Task: estimate the r2SCAN+rVV10 result for tricarbonyl(trimethylenemethane)ruthenium adsorbed on a full inhibitor layer of aniline (bound by aniline → C6H6N* + ½ H2; 2.7 per nm²), less one molecule per cell, on bare tungsten(110) (1.48 nm² cell).
Answer: shortest distance from the molecule's Ru to the surface's W 2.76 Å, shortest distance from the molecule's C to the surface's W 2.07 Å, height of the precursor's Ru above the undisturbed layer's top heavy atom -0.1 Å and net Bader charge of the adsorbed molecule -1.97 e